pristine W(110), tetrakis(dimethylamido)hafnium adsorbed on a full inhibitor layer of C6H6 (bound by C6H6 → C6H5* + ½ H2; 2.7 per nm²), less one molecule per cell,, 1.48 nm² cell, gas at 10 Pa
functional: transition-state theory on r²SCAN+rVV10
remark: not checked against measurements; with estimated vibrations
log10(θ) at adsorption-desorption equilibrium for the intact molecule, 250 °C, reactions ignored: -6.2

adsorbed CH2CCHC on Co(0001)
functional: optB88-vdW//rev-vdW-DF2
remark: the same calculation in rev-vdW-DF2 missed its lab check
reaction energy of formation from gaseous CH4 and gaseous H2: 4.61 eV

wurtzite zinc oxide, Al on the Zn site, charge +1, no free-carrier scattering, 1e20 defects/cm³
functional: HSE06 (partly with r²SCAN force constants) + T-matrix and Boltzmann transport
remark: the same calculation in r2SCAN missed its lab check on dopants that give free carriers; the defect's scattering is probably a little low
phonon thermal conductivity normal to the c-axis at 300 K: 45.0 W/(m·K)
κ_ph(300 K) along c: 46.6 W/(m·K)

acetic acid-assisted cleavage of the Si-Si bond in the Si model cluster Si(SiH3)2(OH)-SiH3 by HF in water, 3 further explicit waters, etchant at 1 mol/L, its parts already together, associative path
functional: PBE0-D3(BJ)/SMD//B3LYP-D4
remark: this method missed its lab check
Gibbs free energy of the reactant complex relative to the separated reactants at 25 °C: 18.0 kJ mol⁻¹
activation free energy from the separated reactants to the first transition state (Si–F bond formation) at 25 °C: 68.9 kJ mol⁻¹
relative Gibbs energy of the intermediate adduct (25 °C, separated reactants taken as zero): 58.5 kJ mol⁻¹
free energy of the second transition state (Si–Si bond breaking with hydrogen transfer) with respect to the isolated reactants at 25 °C: 92.5 kJ mol⁻¹
G(product complex) − G(separated reactants) at 25 °C: -60.1 kJ mol⁻¹